Computed values

Al3PAs2 (space group P3m1), neutral Al vacancy (site 6 of 6), 36-atom supercell | GGA-PBE (remark: doubtful: the moment doesn't fit the electron count, so bands are partly filled on this k-mesh) | total spin moment ms of the cell: 0.750 Bohr magnetons | largest on-site spin moment: 0.220 Bohr magnetons
ScAl2N3 (space group P6_3mc) | HSE06 hybrid DFT | calculated widest gap in the density of states around EF: 4.543 eV | calculated E_LUMO − E_HOMO: 4.543 eV
zinc-blende CdO, (110) face, 10.8 Å thick film | GGA-PBEsol | VBM depth below vacuum: 5.77 eV
TeSe5 (space group P1), Sb substituting for Se (site 1 of 5), 20% Sb | GGA-PBE | calculated E_LUMO − E_HOMO: 0.000 eV
SnSiGeN4 (space group Pm) | optB86b-vdW (remark: doubtful: it includes the strain energy of another functional's geometry) | formation energy: -0.29 eV per atom
Sc3Ta3Ga2N2 (space group Amm2) | RPBE (remark: doubtful: it includes the strain energy of another functional's geometry) | formation energy: -0.81 eV per atom
BC8 Si, (001) face, 10.0 Å film with H-terminated surfaces | DFT-LDA | CBM depth below vacuum: 3.83 eV
ordered In0.5Al0.5Sb (space group R3m), (11-20) face, 4.5 Å thick film | GGA-PBE | calculated energy band gap: 1.21 eV
Sr2HfZrN4 (space group C2/m), (010) face, 5.0 Å thick film | GGA-PBEsol | CBM depth below vacuum: 2.50 eV
Cd5Zn2SSe6 (space group R3m), neutral Cd antisite on the Zn site (site 2 of 2), 42-atom cell, μi = μi(pure element) | DFT-LDA (remark: doubtful: it includes the strain energy of another functional's geometry) | ΔEf: -0.03 eV
Al2AsSb (space group R3m), (11-20) surface, 10.6 Å film | GGA-PBE | average nearest-neighbor distance ⟨dNN⟩: 2.522 angstrom | film thickness t from the outermost nuclear positions: 9.313 angstrom | minimum nearest-neighbour distance: 2.446 angstrom
LaAlNb2O8 (space group Cm) | r2SCAN meta-GGA | avg. distance from Nb to its 5 NNs: 1.957 angstrom
Ca4Se3SO12 (space group Pm) | MACE-MPA-0 (machine-learned potential) | Voigt–Reuss–Hill shear modulus: 28.17 GPa | Young's modulus E in the Hill approximation: 73.82 GPa | Γ-point frequency of the computational cell's topmost phonon branch: 843.3 cm-1 | excess enthalpy over a mechanical mixture of Pnma CaSeO3 and Pnma CaSO3: 4.708 meV atom⁻¹ | Poisson's ratio (Voigt–Reuss–Hill average): 0.310 | polycrystalline longitudinal sound velocity: 5.428 km s⁻¹
AgInTe2 chalcopyrite | r2SCAN meta-GGA | Voigt–Reuss–Hill shear modulus: 14.32 GPa | Young's modulus E in the Hill approximation: 38.52 GPa | elastic stiffness constant C11: 53.16 GPa | elastic stiffness constant C12: 35.44 GPa | elastic stiffness constant C13: 35.78 GPa | elastic stiffness constant C33: 52.35 GPa
NaAgTe (space group P4/nmm), neutral native Te interstitial, 24-atom cell, μi = μi(pure element) | PBE+D3(BJ) (remark: doubtful: it includes the strain energy of another functional's geometry) | ΔEf: 1.30 eV
InAs, (110) film, approximately 9 Å thick | PBE+D3(BJ) | CBM depth below vacuum: 4.02 eV